Computed values

Compound & Symmetry & Case & Method & Remark & Result \\
\hline
gas-phase ion-pair formation e⁻ + AlMe2(CH2SiMe3) → AlMe(CH2SiMe3)⁺ (rearranged) + CH3⁻ + e⁻ & - & - & ωB97M-V//ωB97X-D3(BJ) & not checked against measurements & 0 K thermochemical threshold energy 9.11 eV \\
HfAl & Cmcm, no. 63 & $\mathrm{Hf_{i}}$ & RPBE & the same calculation in r2SCAN missed its lab check on diffusion in compounds; its lowest form is Hf on Al's site plus Al interstitial; a lower path may exist & migration barrier along b 1.86 eV; E$_f$ + E$_m$ for diffusion along [010], stoichiometric crystal at 300 °C 5.57 eV; diffusion barrier along [010] with the lowest metastable state along the pathway as the energy zero 1.48 eV \\
fluorine-passivated β-Ga$_2$O$_3$(010) with 11.6 fluorine atoms per nm² & - & reaction Ga(NMe2)2* + F* → Ga vacancy + GaF(NMe2)2(g) at a top Ga atom (originally bonded to 3 F and 2 O), 1.37 nm² cell & RPBE//r2SCAN+rVV10 & not checked against measurements; a state may be metastable; the surface is metastable, as it has a lower form & desorption energy (E$_{des}$) of the etch product 2.05 eV \\
the reaction SiBrCH3* → SiCH3* + Br* on Si-terminated TiSi(210) (axes b < c < a) & - & - & RPBE//rev-vdW-DF2 & not checked against measurements & surface reaction energy ΔE, each adsorbate in its own cell 0.27 eV \\
gas-phase reaction BCl$_3$ + N$_2$H$_4$ → BCl$_2$NHNH$_2$ + HCl & - & - & ωB97M-V//ωB97X-D3(BJ) & - & Eckart transmission coefficient for the highest-energy transition state at 100 °C 1.3; Eckart transmission coefficient for the highest-energy transition state at 200 °C 1.2; Eckart transmission coefficient for the highest-energy transition state at 300 °C 1.1; Eckart transmission coefficient for the highest-energy transition state at 400 °C 1.1 \\
the gas-phase reaction GaMe2(OiPr) + H2O → GaMe2(OH) + iPrOH & - & - & ωB97M(2)//PBE0-D3(BJ) & not checked against measurements & ΔrH(298 K) 3.3 kJ mol⁻¹ \\
2-atom Ru cluster on the clean buckled-dimer Ge(100)-p(2×2) surface & - & lowest form found, including any reaction with the surface & r2SCAN+rVV10 & this method missed its lab check; an atom lies within the surface; it reacts with the surface, and a lower structure may well be missing & excess energy per atom relative to the bulk metal 1.54 eV; energy released per atom on forming the adsorbed cluster from free gas-phase atoms (positive if exothermic) 5.13 eV \\
a-In-Ga-O (cation ratio In:Ga = 3:1) & - & O atom (bonded to 2 In and 2 Ga; 3.73 Å from the defect) at interstitial H (charge +1; as a hydroxyl; nearest metals Ga at 2.4 Å, In at 2.5 Å, Ga at 2.5 Å, In at 2.6 Å and In at 3.3 Å) & HSE06 on r2SCAN geometries & such values missed their lab check; a learned potential made the glass; the sign means little, as η is near 1 & ¹⁷O quadrupolar coupling constant C_Q 2.59 MHz \\
stack of HfO2/SiO2 on Si0.75Ge0.25(001) strained to Si & - & interface 1, the upper (001) face of Si0.75Ge0.25 against SiO2 & TASK & one small model of the interface; the alloy is an ordered stand-in; the same calculation in HSE06 missed its lab check & height of the Si$_{0.75}$Ge$_{0.25}$ valence band maximum above that of amorphous SiO$_2$ 3.99 eV; conduction band offset, E$_C$(a-SiO$_2$) − E$_C$(Si$_{0.75}$Ge$_{0.25}$) 3.67 eV \\
Al3Sc & Pm-3m & H migration by the interstitial mechanism, no tunneling & PBEsol + harmonic transition-state theory on rescaled r2SCAN geometries and vibrations & not checked against measurements & log10 of the diffusion coefficient in m²/s at 100 °C -9.6; log10 of the diffusion coefficient in m²/s at 400 °C -8.3; log10 of the diffusion coefficient in m²/s at 800 °C -7.7; Arrhenius activation energy E$_a$ of diffusion at 400 °C 0.21 eV; common logarithm of the diffusion frequency factor D₀ in m²/s at 400 °C -6.7 \\
polar orthorhombic (Pca21) Hf0.75Zr0.25O2 with Ba on 3.12% of the cation sites and compensating vacancies on 1.56% of the O sites & - & stress-free, one quasi-random Hf23Zr8BaO63 cell & r2SCAN+rVV10 & not checked against measurements & theoretical bandgap (counting any defect levels) 4.28 eV \\
non-crystalline SiO$_2$ with 4.1 surface OH groups per square nanometer & - & trimethylindium adsorbed on a full inhibitor layer of (dimethylamino)trimethylsilane (bound by SiMe3(NMe2) + H* → SiC3H9* + C2H7N; 2.8 per nm²), 1.45 nm² cell & HSE06-D3(BJ)//r2SCAN+rVV10 & not checked against measurements; one patch of a glass that a learned potential made; the slab has a lower form & molecular E$_{ads}$, negative for exothermic adsorption -0.61 eV \\
non-crystalline HfO$_2$ with 6.7 surface OH groups per square nanometer & - & reaction Hf(NMe2)4 → HfC8H24N4(H)* (in which the surface's O-H bond parts, with what it took from the surface in brackets; Hf(NMe2)4 = tetrakis(dimethylamido)hafnium) at a full inhibitor layer of (diethylamino)trimethylsilane (bound by SiMe3(NEt2) + H* → SiC3H9* + C4H11N; 2.5 per nm²), 1.19 nm² cell & r2SCAN+rVV10 & one patch of a glass that a learned potential made & reacting N-H distance at the transition state 1.34 Å; reacting O-H distance at the transition state 1.19 Å \\
transition state for diffusion of B into the stepped Mo(321) surface & - & 1.8 B atoms/nm², between its most stable site up to 2.15 Å deep and that 2.15 to 4.3 Å deep & rev-vdW-DF2 & - & vibrational wavenumber of B in the frozen host (lower of two modes normal to the path) 662 1/cm; higher of the two B vibrational frequencies perpendicular to the path (host atoms fixed) 737 1/cm \\
Si & Fd$\bar{3}$m, no. 227 & ordered alloy with carbon at a site fraction x = 1/8 on the silicon sublattice, neutral Si7C cell of symmetry P-43m & GGA-PBEsol & - & average lattice parameter a referred to the host unit cell 5.162 Å \\
L12 ScIr$_3$ & Pm$\bar{3}$m, no. 221 & - & RPBE & not checked against measurements & ρλ at constant λ 6.33 ×10⁻¹⁶ Ω m² \\
N on O's site in amorphous Ga-Zn oxide (Ga:Zn = 2:1) & - & at an O site originally bonded to Ga at 1.85 Å, Ga at 2.03 Å, Zn at 2.12 Å, Zn at 2.15 Å & DD-PBE0 & a learned potential made the glass; not checked against measurements, and a related check on crystals missed; a single hole may be bound too weakly; one site in one model & (-/0) level's depth below the conduction band minimum 1.99 eV; (-/0) level relative to the valence band maximum 2.19 eV \\
Al$_3$Hf & I4/mmm, no. 139 & $\mathrm{Al_{i}}$, Al-Al dumbbell on Al's site, oriented about ⟨001⟩, D022 structure & RPBE + dilute-defect thermodynamics with r2SCAN vibrations & not checked against measurements & log₁₀ of the thermal-equilibrium defect concentration per lattice site at 400 °C at exact stoichiometry -7.6; log10 c$_{eq}$ (per lattice site) at 400 °C, Al-rich by 0.2 at.% -5.0; log10 c$_{eq}$ (per lattice site) at 400 °C, Hf-rich by 0.2 at.% -9.0 \\
InGaZnO$_4$ in a low-density amorphous state at 4.75 g/cm³ & - & O atom (bonded to 3 In and 1 Ga; to 2 In and 1 Ga without the defect; 3.49 Å from the defect) at interstitial H (charge +1; as a hydroxyl; nearest metals Zn at 2.4 Å, Ga at 2.5 Å, Ga at 2.6 Å, In at 2.8 Å and In at 3.0 Å) & r²SCAN & not checked against measurements; a learned potential made the glass; includes a lasting rearrangement of the glass; without the cell's charged background, about 0.2 eV higher per unit of positive charge; with the core hole its sign may differ & initial-state O 1s core-level shift (CLS) from the mean O binding energy in the defect-free film 0.62 eV; defect-induced initial-state shift in the O 1s binding energy of the same atom 0.44 eV \\
CaRhIn & Pnma, no. 62 & r2SCAN structure, axes b < a < c & LAK & - & ρλ along the a axis at constant λ 17.2 ×10⁻¹⁶ Ω m²; (ρ₀λ)_b, constant mean free path 12.3 ×10⁻¹⁶ Ω m²; ρ₀λ product along c (constant mean free path approximation) 16.3 ×10⁻¹⁶ Ω m²; ρλ product (constant mean free path, from the direction-averaged conductivity) 14.9 ×10⁻¹⁶ Ω m² \\
wurtzite ZnO with Ti on 2.08% of the cation sites and compensating vacancies on 2.08% of the cation sites & - & stress-free, one quasi-random Zn46TiO48 cell, lowest unconstrained path found for polarization reversal in 48 formula units & LDA & not checked against measurements & ferroelectric switching barrier 57.4 meV per formula unit \\
Mg-Ge co-doped wurtzite AlN with 12.5% Mg and 12.5% Ge on the cation sites & - & stress-free, one quasi-random Al36Mg6Ge6N48 cell, single domain & r²SCAN & not checked against measurements & elastic modulus C11 369 GPa; elastic modulus C12 129 GPa; elastic modulus C13 99 GPa; elastic modulus C33 348 GPa; elastic modulus C44 111 GPa \\
gaseous IrO2Br & - & name: bromodioxoiridium & ωB97M-V without VV10//ωB97X-D3(BJ) & not checked against measurements & static electronic polarizability (α$_{xx}$ + α$_{yy}$ + α$_{zz}$)/3 9.38 Å³ \\
the reaction SiCH3* → CH3* + Si* on Si-terminated NiSi2(111) & - & - & harmonic transition-state theory on RPBE//rev-vdW-DF2 & - & 200 °C forward rate constant, log10(k/s⁻¹) 1.3; 300 °C forward rate constant, log10(k/s⁻¹) 3.3; 400 °C forward rate constant, log10(k/s⁻¹) 4.7; log10 of the site-normalized backward rate constant in s⁻¹ at unit coverages, 300 °C 0.2 \\
a-Si$_3$N$_4$ with 4.3 NH$_2$/nm² and 4.3 NH/nm² & - & reaction Ru(tmm)(CO)3 → Ru(tmm)(CO)2* + CO (Ru(tmm)(CO)3 = tricarbonyl(trimethylenemethane)ruthenium), 1.16 nm² cell & r2SCAN+rVV10 & its edge-sharing tetrahedra may be unusually reactive; one patch of a glass that a learned potential made; the slab has a lower form & interatomic distance across the newly formed Ru–N bond in the relaxed product 2.26 Å \\
gas-phase dissociative electron attachment e⁻ + SiMe(OEt)3 → SiMe(OEt)2 + OEt⁻ & - & - & B2GP-PLYP-D3(BJ)//ωB97X-D3(BJ) & not checked against measurements & 0 K thermochemical threshold energy 3.61 eV \\
the gas-phase dissociative ionization e⁻ + Zn(NH2) → Zn + NH2⁺ + 2 e⁻ & - & - & ωB97M-V//ωB97X-D3(BJ) & not checked against measurements & 0 K thermochemical threshold energy 12.12 eV \\
the gas-phase reaction Hf(iPr)4 → HfH(iPr)3 + propene & - & - & transition-state theory on ωB97M(2)//PBE0-D3(BJ) & not checked against measurements; the saddle lies below the separated products & common logarithm of the unimolecular rate coefficient in the high-pressure limit (s⁻¹), 200 °C -0.1; common logarithm of the unimolecular rate coefficient in the high-pressure limit (s⁻¹), 300 °C 2.1; common logarithm of the unimolecular rate coefficient in the high-pressure limit (s⁻¹), 400 °C 3.7 \\
dication [Cr(OH)(H$_2$O)$_5$]²⁺ in water & - & octahedral, quartet & ωB97M-V/SMD//B3LYP-D4 with no outer waters & - & E$_{HOMO}$ -10.370 eV; energy of the lowest unoccupied molecular orbital (which may be diffuse) 0.119 eV; solvation energy ΔE$_{solv}$ in implicit solvent -966.4 kJ mol⁻¹; molecular dipole moment referenced to the center of mass 5.95 D \\
Si-Si bond oxidation by H$_2$O$_2$ in water (silicon cluster model Si(SiH$_3$)(OH)$_2$-SiH$_3$) & - & 3 further explicit waters, etchant at 1 mol/L, multistep oxidation & r2SCAN-D4/SMD//B3LYP-D4 & this method missed its lab check & complexation free energy at 25 °C (reactant complex minus separated reactants) 12.9 kJ mol⁻¹; Gibbs free energy of the first intermediate (adduct) relative to the separated reactants at 25 °C 58.5 kJ mol⁻¹; Gibbs free energy of the second transition state (H transfer) relative to the separated reactants at 25 °C 63.0 kJ mol⁻¹; ΔG of the second intermediate vs. separated reactants (adduct, 25 °C) 41.5 kJ mol⁻¹; Gibbs energy of the third transition state relative to the separated reactants (Si-O forms, Si-Si breaks, O-O breaks and 3 H transfers, 25 °C) 44.0 kJ/mol; Gibbs energy ΔG of the post-reactive complex relative to the reactants at infinite separation (25 °C) -528.3 kJ mol⁻¹ \\
supported W_2 cluster on 1L HfS$_2$ (1T polytype) & - & lowest heaped or upright form & r2SCAN+rVV10 & - & closest W···W contact within the cluster 2.22 Å; nearest-neighbor distance to a surface S atom 2.36 Å; Bader net charge on the supported cluster (positive = electron-deficient) 0.87 e; net spin magnetization of the cluster by Hirshfeld partitioning 1.6 μ_B; adhesion energy relative to the free cluster frozen in its supported geometry (positive = bound) 3.60 eV \\
reaction HCl* → Cl* + H* on Al-terminated θ-CuAl2(001) precovered with 5.5 Cl per nm² & - & 1.46 nm² cell & rev-vdW-DF2 & - & TS Cl···H distance (bond cleavage) 1.41 Å; ν$_{imag}$ of the transition state (magnitude, slab frozen) 139 1/cm; Bader charge on the adsorbate in the transition state (net) -0.27 e; zero-point energy correction to the forward activation energy -0.06 eV \\